Computed values

According to r²SCAN+rVV10, butanal adsorbed on α-cristobalite SiO2(101) with 2.4 OSiMe3 and 2.4 OH per nm² (coverage 0.61 per nm², intact) (remark: distant slab atoms move, so it may depend on the cell's size; one of several forms of this termination; at best metastable, as a reacted form is lower in r2SCAN+rVV10) has a distortion energy of the surface on adsorption of 0.22 eV, an adsorbate strain energy (distortion/interaction analysis) of 0.07 eV, an interaction energy of adsorbate and substrate frozen in their adsorbed geometries of -1.03 eV and a nonlocal vdW term of the adsorption energy of -0.40 eV.